Calculated properties

Si0.96875Sn0.03125/Si0.65625Ge0.34375 heterostructure, strained to Si (001); HSE06 with spin–orbit coupling; E_c(Si0.65625Ge0.34375) - E_c(Si0.96875Sn0.03125): 0.123 eV; E_v(Si0.96875Sn0.03125) - E_v(Si0.65625Ge0.34375): -0.219 eV; calculated band gap E_g of Si0.96875Sn0.03125: 0.971 eV; calculated band gap E_g of Si0.65625Ge0.34375: 0.875 eV
Al0.6875Ga0.3125Sb/Al0.875Ga0.125Sb heterostructure, strained to GaSb (001); HSE06 with spin–orbit coupling; E_c(Al0.875Ga0.125Sb) - E_c(Al0.6875Ga0.3125Sb): -0.0274 eV; E_v(Al0.6875Ga0.3125Sb) - E_v(Al0.875Ga0.125Sb): 0.0860 eV; calculated band gap E_g of Al0.6875Ga0.3125Sb: 1.34 eV; calculated band gap E_g of Al0.875Ga0.125Sb: 1.39 eV
In0.6875Al0.3125As0.375Sb0.625/In0.5625Al0.4375Sb on InP0.125Sb0.875(001); HSE06 with spin–orbit coupling; E_c(In0.5625Al0.4375Sb) - E_c(In0.6875Al0.3125As0.375Sb0.625): 0.489 eV; E_v(In0.6875Al0.3125As0.375Sb0.625) - E_v(In0.5625Al0.4375Sb): -0.00197 eV; calculated band gap E_g of In0.6875Al0.3125As0.375Sb0.625: 0.263 eV; calculated band gap E_g of In0.5625Al0.4375Sb: 0.751 eV
Ge/Si0.09375Ge0.90625 heterostructure, strained to Ge (110); HSE06 with spin–orbit coupling; E_c(Si0.09375Ge0.90625) - E_c(Ge): -0.0364 eV; E_v(Ge) - E_v(Si0.09375Ge0.90625): 0.0692 eV; calculated band gap E_g of Ge: 0.716 eV; calculated band gap E_g of Si0.09375Ge0.90625: 0.749 eV